Computed values

crystal  symmetry  system  theory  remark  result
O<sub>6</sub>Pb<sub>2</sub>TiZr  R3m  manganese incorporated on the lead sublattice, Wyckoff 3a site, 9-fold coordinated by O, mean neighbour distance 2.77 Å  r2SCAN  this charge state isn't settled  distance between Mn and its nearest neighbor O in the -1 charge state 2.12 angstrom; displacement of Mn from the lattice site in charge state -1 0.72 angstrom
cubic perovskite O<sub>3</sub>SrTi  -  interstitial manganese  HSE06  this charge state isn't settled  distance between Mn and its nearest neighbor O in the +7 charge state 1.79 angstrom; distance between Mn and its nearest neighbor O in the +3 charge state 1.84 angstrom; distance between Mn and its nearest neighbor O in the +2 charge state 1.89 angstrom
paratellurite (O<sub>2</sub>Te)  -  manganese incorporated on the tellurium sublattice  r2SCAN  -  distance between Mn and its nearest neighbor O in the -1 charge state 1.85 angstrom; displacement of Mn from the lattice site in charge state -1 0.49 angstrom; distance between Mn and its nearest neighbor O in the -2 charge state 2.01 angstrom; displacement of Mn from the lattice site in charge state -2 0.18 angstrom
ferroelectric orthorhombic HfO<sub>2</sub>  -  interstitial manganese  HSE06  this charge state isn't settled  distance between Mn and its nearest neighbor O in the +5 charge state 1.84 angstrom; distance between Mn and its nearest neighbor O in the +4 charge state 1.84 angstrom; distance between Mn and its nearest neighbor O in the +3 charge state 1.83 angstrom; distance between Mn and its nearest neighbor O in the +2 charge state 1.94 angstrom; distance between Mn and its nearest neighbor O in the +1 charge state 1.91 angstrom; distance between Mn and its nearest neighbor O in the 0 charge state 1.91 angstrom
ordered Hf<sub>0.5</sub>Zr<sub>0.5</sub>O<sub>2</sub>  Cmmm  interstitial manganese  r2SCAN  -  distance between Mn and its nearest neighbor O in the +4 charge state 1.85 angstrom; distance between Mn and its nearest neighbor O in the +1 charge state 1.98 angstrom; distance between Mn and its nearest neighbor O in the -3 charge state 2.00 angstrom